Computed values

Crystal  Functional  Remark  Harmonic heat capacity (100 K) [J/(g K)]  Harmonic heat capacity (150 K) [J/(g K)]  Harmonic heat capacity (200 K) [J/(g K)]  Harmonic heat capacity (250 K) [J/(g K)]  Harmonic heat capacity (300 K) [J/(g K)]  Harmonic heat capacity (400 K) [J/(g K)]
amorphous B12Fe80Nb8  r2SCAN  a learned potential made the glass  0.228  0.315  0.365  0.395  0.413  0.435